{"formula": "CsTaSb₂O₈", "sg": "C2/m, monoclinic", "xc": "PBEsol", "remark": "without LO-TO splitting", "highest zone-center phonon [cm⁻¹]": 911}
{"formula": "CdMg₂S₂Se", "sg": "R3m, rhombohedral", "xc": "r²SCAN", "remark": "without LO-TO splitting", "highest zone-center phonon [cm⁻¹]": 345}
{"formula": "HgZn3S4", "sg": "P3m1", "case": "+2% biaxial strain in the (0001) plane", "xc": "PBEsol", "remark": "without LO-TO splitting", "highest zone-center phonon [cm⁻¹]": 330}
{"formula": "V₅W₃", "sg": "P4/mmm, tetragonal", "xc": "SevenNet-l3i5 (machine-learned potential)", "remark": "without LO-TO splitting", "highest zone-center phonon [cm⁻¹]": 209}
{"formula": "RbKNaAs", "sg": "P6₃mc, hexagonal", "xc": "SevenNet-l3i5 (machine-learned potential)", "remark": "without LO-TO splitting", "highest zone-center phonon [cm⁻¹]": 164}
{"formula": "Tl₂MnF₄", "sg": "I4/mmm, tetragonal", "xc": "SevenNet-0 (machine-learned potential)", "remark": "without LO-TO splitting", "highest zone-center phonon [cm⁻¹]": 402}
{"formula": "Ni₂AgCuIn₂", "sg": "P-6m2, hexagonal", "xc": "PBEsol", "remark": "without LO-TO splitting", "highest zone-center phonon [cm⁻¹]": 234}
{"formula": "YPdP", "sg": "P-6m2, hexagonal", "xc": "PBEsol", "remark": "without LO-TO splitting", "highest zone-center phonon [cm⁻¹]": 328}
{"formula": "TiMo₄Al", "sg": "C2/m, monoclinic", "xc": "EAM (force field)", "remark": "without LO-TO splitting", "highest zone-center phonon [cm⁻¹]": 302}
{"formula": "Sn₃CdS₂Se₂", "sg": "R-3m, rhombohedral", "xc": "MACE-MPA-0 (machine-learned potential)", "remark": "without LO-TO splitting", "highest zone-center phonon [cm⁻¹]": 215}
{"formula": "MnCrB₈", "sg": "P2/m, monoclinic", "xc": "PET-OMat-S (machine-learned potential)", "remark": "without LO-TO splitting", "highest zone-center phonon [cm⁻¹]": 929}
{"formula": "Ba₂Mo₃O₈", "sg": "C2/m, monoclinic", "xc": "PET-OMat-S (machine-learned potential)", "remark": "without LO-TO splitting", "highest zone-center phonon [cm⁻¹]": 613}
{"formula": "CdPo", "sg": "F-43m", "xc": "r²SCAN", "remark": "without LO-TO splitting", "highest zone-center phonon [cm⁻¹]": 119}
{"formula": "C₂₃H₂₅NO₄", "sg": "P-1, triclinic", "xc": "PET-MAD-S 1.6+D3(BJ) (machine-learned potential)", "remark": "without LO-TO splitting", "highest zone-center phonon [cm⁻¹]": 3265}
{"formula": "FeRh₄ZnPb₂", "sg": "P4/mmm, tetragonal", "xc": "rVV10", "remark": "without LO-TO splitting", "highest zone-center phonon [cm⁻¹]": 188}
{"formula": "Ag2Cu3CoSn2", "sg": "Pm", "xc": "PET-OMat-S (machine-learned potential)", "remark": "without LO-TO splitting", "highest zone-center phonon [cm⁻¹]": 200}